{"compound": "formation of PtHCl2I(CO)2 from PtCl2(CO)2 and HI by gas-phase oxidative addition", "method": "ωB97M-V//ωB97X-D3(BJ)", "remark": "this method missed its lab check on activation energies", "ΔH‡ (298 K, singlet path, vs. separated reactants) [kJ mol⁻¹]": 110.7}
{"compound": "low-density amorphous structure of InGaZnO4 at 5.53 grams per cubic centimetre", "system": "O atom (bonded to 3 In and 1 Zn at 2.00 to 2.17 Å), melt-quench model no. 1, without defects", "method": "LAK on r²SCAN geometries", "remark": "such values missed their lab check; a learned potential made the glass; the sign means little, as η is near 1", "¹⁷O QCC (C_Q) [MHz]": -1.65}
{"compound": "anatase-phase TiO2 in which 1 Sc and 1 Sb replace Ti atoms in a cell of 8 formula units", "system": "energetically most favorable arrangement found, stress-free monoclinic cell (Cm)", "method": "DD-PBE0 on r²SCAN+rVV10 geometries", "remark": "not checked against measurements", "theoretical energy gap [eV]": 3.8}
{"compound": "amorphous HfO2 with 6.7 OH per 100 Å² of surface", "system": "reaction O-H* + Ru(EtCp)(dmpd) → O-Ru(EtCp)* + Hdmpd (Ru(EtCp)(dmpd) = (2,4-dimethylpentadienyl)(ethylcyclopentadienyl)ruthenium), lateral cell area 1.19 nm², under 10 Pa of gas", "method": "transition-state theory on ωB97M-V//r²SCAN+rVV10", "remark": "not checked against measurements; one patch of a glass that a learned potential made", "EA (Arrhenius) for volatile product desorption at 250 °C [eV]": 0.88, "log10(k_des/s⁻¹) of the gaseous product at 250 °C": 11.6}
{"compound": "dried amorphous SiO2 surface with strained, exposed Si and a free OH density of 1.4 nm⁻²", "system": "Xe atom (bonded to 2 F) of intact adsorbed XeF2, surface coverage 0.69 nm⁻²", "method": "r²SCAN+rVV10", "remark": "one small patch, and a learned potential made the glass; the surface is metastable, as it has a lower form; at best metastable, as a reacted form is lower", "Xe-F bond length (min) [Å]": 1.93, "max. Xe-F bond distance [Å]": 2.20, "height along the surface normal, measured from the adsorbate-free slab's topmost heavy atom [Å]": 0.2}
{"compound": "gas-phase DEA reaction SiHFClI + e⁻ → SiHFI + Cl⁻", "method": "PBE0-D3(BJ)//ωB97X-D3(BJ)", "remark": "not checked against measurements", "0 K thermochemical limit for the reaction [eV]": 1.11}
{"compound": "splitting of a free CuHCl molecule into neutral CuH and Cl fragments", "method": "r²SCAN-D4//ωB97X-D3(BJ)", "remark": "not checked against measurements; the double hybrid and the other functionals disagree", "bond dissociation energy (BDE) at 0 K [eV]": 2.68}
{"compound": "a-Si3N4 surface at coverages of 4.3 nm⁻² for F and 4.3 nm⁻² for NH", "system": "(cyclopentadienyl)tris(dimethylamido)hafnium adsorbed, lateral cell area 1.16 nm², under 10 Pa of gas", "method": "transition-state theory on optB88-vdW//r²SCAN+rVV10", "remark": "not checked against measurements; one patch of a glass that a learned potential made; the adsorbed molecule has a nearly broken bond; the slab has a lower form", "log10 of the equilibrium fractional coverage by the intact molecule at 250 °C, ignoring reactions": -8.0}
{"compound": "zinc-doped ZrO2 in the polar Pca2_1 phase, Zn on 3.12% of cation sites with compensating V_O on 1.56% of O sites", "system": "fully relaxed Zr31ZnO63 supercell, one special quasi-random structure", "method": "PBEsol", "average clamped static dielectric constant": 26.4, "static relative permittivity εr along the long axis a at constant strain": 22.3, "static dielectric constant along b at fixed strain": 28.3, "ε33^S (static, polar axis c)": 28.5}
{"compound": "wurtzite AlN with 8.33% B and 8.33% Y on the cation sublattice", "system": "fully relaxed Al40B4Y4N48 supercell, one special quasi-random structure", "method": "r²SCAN+rVV10", "remark": "not checked against measurements", "unit-cell dimension a [Å]": 3.138, "c-axis lattice parameter [Å]": 4.949}
{"compound": "non-crystalline In–Ga–Zn oxide with [In]:[Ga]:[Zn] = 1:1:2", "system": "Zn atom (neighbours O at 1.96, 1.98, 2.03 and 2.03 Å; nearest metal Zn at 3.08 Å; 2.02 Å from the defect) at an O vacancy (charge +1; the missing O was bonded to 2 Ga and 1 Zn; nearest metals Ga at 1.5 Å, Ga at 1.8 Å, Zn at 2.0 Å, In at 3.2 Å and Zn at 3.2 Å)", "method": "r2SCAN", "remark": "a learned potential made the glass; the structure isn't a minimum in HSE06; this form is never the stable one in HSE06", "s-orbital spin population in the atom's PAW sphere [electrons]": -0.004, "p contribution to the atom's net spin in its projector augmented-wave (PAW) sphere [electrons]": -0.002, "on-site d spin population (PAW sphere) [electrons]": 0.012}
{"compound": "an intermediate of the gas-phase ligand exchange Rh(CH2CHCH2)3 + Al(CH3)2Cl → Rh(CH2CHCH2)2Cl + Al(CH2CHCH2)(CH3)2", "system": "singlet, with both the old and the new bonds", "method": "ωB97M-V//ωB97X-D3(BJ)", "remark": "not checked against measurements", "enthalpy at 298 K with respect to the infinitely separated reactants [kJ mol⁻¹]": -42.6}